Calculations on the reaction Si-O + HF → Si-F + H-O of one molecule with one Si-O bond in amorphous-phase Na2Si2O5 (one site chosen for a low-lying TS, bond length 1.57 Å, attacked Si neighbors: 4 O, leaving O neighbors: 1 Si + 3 Na, angles to the bond: 94°, 99°, 127°) with rev-vdW-DF2 on r2SCAN+rVV10 geometries (remark: the same calculation in r2SCAN+rVV10 missed its lab check on reaction energies; a learned potential made the glass; other bonds change too; the search is unsure in glasses with a metal; the attacked bond doesn't fully break) yield a reaction energy (from the free gas and the empty glass, negative if favourable) of -1.03 eV.
With RPBE//rev-vdW-DF2, we obtain for the reaction HfCp2(NH)* + H* → HfCp(NH)* + CpH* on Hf/N-terminated HfN(100) (remark: this method puts whole depositions too far uphill; an adsorbate's ring lies on the surface, and has nearly left its metal) a reaction energy (each species adsorbed separately) of 0.18 eV.